## Zn2SSe (R3m, rhombohedral)
PBE+D3(BJ) results
ΔE relative to P63mc: -2.35 meV per atom

## SiC (P-6m2)
PET-OMat-S (machine-learned potential) results
ΔE relative to P63mc: 1317 meV per atom

## SnS2 (P63/mmc, hexagonal)
PBE+D3(BJ) results
ΔE relative to P63mc: 274.9 meV per atom

## wurtzite ZnS (P63mc, hexagonal), from an initial WZ structure
MACE-MPA-0 (machine-learned potential) results
ΔE relative to P63mc: 2.74 meV per atom

## zincblende GeC (F-43m, cubic)
DFT-r2SCAN results
ΔE relative to P63mc: -0.99 meV per atom

## NdAuPb (P63/mmc, hexagonal)
SevenNet-0 (machine-learned potential) results
ΔE relative to P63mc: 74.90 meV per atom

## CdS (P63/mmc, hexagonal)
DFT-PBEsol results
ΔE relative to P63mc: 128.4 meV per atom

## wurtzite GaN, from an initial WZ structure
DFT (LDA) results
remark: doubtful: it includes the strain energy of another functional's geometry
ΔE relative to P63mc: -281.6 meV per atom